DFT results

When the reaction AlMe2* → AlMe* + Me* (further dissociation; following AlMe3 → AlMe2* + Me*; the grafted Al is bonded to three O of the surface) on uncovered (0001) face of alpha-phase Al$_2$O$_3$ (slab model with a 1.37 nm² lateral cell) is calculated with r²SCAN+rVV10, the d(Al–C) at the TS (bond cleaved) is 2.55 Å and the ν$_i$(TS), lower bound is 83 cm⁻¹.